{"formula": "Ir3CuAl6", "sg": "P3m1", "case": "under biaxial strain of +2% in the (0001) plane", "xc": "MACE-MPA-0 (machine-learned potential)", "strain energy per atom [meV/atom]": 11.77, "⟨σ∥⟩ (tension positive) [GPa]": 5.863}
{"formula": "Sn3Pt2Se10", "sg": "P-3m1", "case": "under biaxial strain of +1% in the (0001) plane", "xc": "r2SCAN+D3(BJ)", "V/N [Å³/atom]": 24.2}
{"formula": "AuCu2Al", "sg": "P4/mmm", "case": "same cell size and shape as PdCu2Al", "xc": "r2SCAN", "computed energy band gap [eV]": 0.00}
{"formula": "CoNiAg14", "sg": "Cmmm", "xc": "HSE06", "electronic density of states near the Fermi level (within about 0.4 eV) [states/eV per atom]": 0.272, "electron spin polarization in an energy window around EF [%]": 3.00, "maximum site-projected spin moment [Bohr magnetons]": 2.049}
{"formula": "FeCu2Zn", "sg": "P4/mmm", "xc": "r2SCAN", "remark": "doubtful: the run may have ended in a false, metastable or unconverged electronic or spin state", "net magnetization [Bohr magnetons per atom]": 0.00}
{"formula": "Hf6CrSn2", "sg": "P-62m", "case": "under biaxial strain of +2.4% in the (10-10) plane", "xc": "r2SCAN", "V/N [Å³/atom]": 21.3}
{"formula": "IrNi4CuAl4", "sg": "Cm", "case": "under biaxial strain of -3% in the (100) plane", "xc": "PBEsol", "unit cell dimension a [Å]": 13.32, "cell length b [Å]": 3.760, "lattice parameter c [Å]": 4.871, "D_calc [g/cm^3]": 8.569, "⟨dNN⟩ [Å]": 2.408, "minimum first-shell distance around Cu [Å]": 2.405}
{"formula": "Ti4CrN4", "sg": "I4/m", "xc": "PET-OMat-S (machine-learned potential)", "remark": "without LO-TO splitting", "highest-frequency Γ mode without LO–TO splitting [cm^-1]": 653}